DFT results

* I⁺ fragment ion production via e⁻ + GaI$_2$ → GaI + I⁺ + 2e⁻ in the gas phase: B2GP-PLYP-D3(BJ)//ωB97X-D3(BJ) (remark: not checked against measurements) thermochemical threshold at 0 K 11.37 eV
* gas-phase dissociation MoCp2Cl2 → MoCpCl2 + Cp: r²SCAN-D4//ωB97X-D3(BJ) (remark: not checked against measurements) bond dissociation energy D_0 2.34 eV
* amorphous In$_2$O$_3$, In atom (bonded to 6 O at 2.11 to 2.37 Å) (the lower in coupling of 2 such), quenched structure 3, no defects: DFT-r2SCAN (remark: such values missed their lab check, which had only other elements; a learned potential made the glass) ¹¹⁵In quadrupolar coupling constant C_Q -210 MHz, asymmetry η$_Q$ of the quadrupole coupling tensor 0.81
* gaseous GeMe3(OMe), name: methoxytrimethylgermane: B2GP-PLYP-D3(BJ)//ωB97X-D3(BJ) (remark: not checked against measurements) vertical ionisation energy (VIE) 9.53 eV, adiabatic ionisation potential (AIP) 8.98 eV
* dehydrated a-SiO$_2$ (strained, exposed Si sites, 1.4 free OH nm⁻²), surface Si atom (bonded to 3 O, and to F of the adsorbate; 1.5 Å below the adsorbate-free surface's top heavy atom) beside reacted XeF2 (split into FXe (on O) and F (on Si)), at a coverage of 0.69/nm²: r²SCAN+rVV10 (remark: one small patch, and a learned potential made the glass; the surface is metastable, as it has a lower form; other products may be lower) shortest Si-O bond distance 1.61 Å, longest Si-O bond distance 1.63 Å, interatomic distance of the Si-F bond (substrate to adsorbate) 1.58 Å
* As1 Ga1 (F$\bar{4}$3m), Zn_i at the 90° Ga-core Shockley partial, Burgers vector 1/6⟨112⟩, line along ⟨110⟩, glide plane (111), core structure: glide set, with the double-period reconstruction, one defect per 16.0 Å of line: DFT-r2SCAN (remark: this method missed its lab check in Si; includes the potential of a charged line, which depends on the cell) defect–dislocation binding energy at E$_F$ = E$_V$ + 0.21 eV, positive for attraction 1.48 eV, defect–dislocation binding energy at E$_F$ = E$_V$ + 0.82 eV, positive for attraction 1.30 eV
* PCl$_3$ on clean α-Al$_2$O$_3$(0001), molecular adsorption, coverage 0.73 nm⁻²: HSE06-D3//r²SCAN+rVV10 (remark: not checked against measurements; at best metastable, as a reacted form is lower in r2SCAN+rVV10) E$_{ads}$ (negative for stable adsorption) -1.02 eV
* hydroxylated monoclinic HfO2(-111), with 2.3 terminal OH and 2.3 bridging OH per nm², band of the Hf-O stretch of OH bonded to Hf (mixed with the torsion of OH bonded to Hf; 3 modes per cell), 1.3 nm² cell: DFT-PBEsol avg. bond length (stretching bonds) 2.049 Å